Computed values

derived from AMSET without the carriers' screening of phonons (r2SCAN's bands fitted to HSE06's, with spin-orbit coupling), and from the phonons' Boltzmann equation (r2SCAN) predicts that BaZn2N2 (#141) (temperature: 300) has a figure of merit zT at 600 K and optimal hole doping, with κl scaled from its 300 K value of 0.16.